1. bixbyite indium(III) oxide in No. 206, C_{O} defect, charge +3, spin 1/2, about C1 symmetry, nucleus: In with 5 O at 2.11 to 2.18 Å, 3.32 Å from the atom with the most spin: DD-PBE0 on HSE06 geometries (remark: this charge is never the stable one; the isotropic part lacks core polarization) isotropic part of the ¹¹⁵In hyperfine interaction 916 MHz, axial hyperfine parameter b for indium-115 (with A∥ = a + 2b) 35.4 MHz
2. InP (indium phosphide), B_{In}–H_{i} center, charge 0, spin 1/2, about C3v symmetry, nucleus: In with 4 P at 2.55 to 2.56 Å, 6.29 Å from the atom with the most spin, mean of 3 alike: PBEsol on HSE06 geometries (remark: this charge is never the stable one; the isotropic part lacks core polarization) isotropic part of the ¹¹⁵In hyperfine interaction 40.7 MHz, axial hyperfine parameter b for indium-115 (with A∥ = a + 2b) 3.33 MHz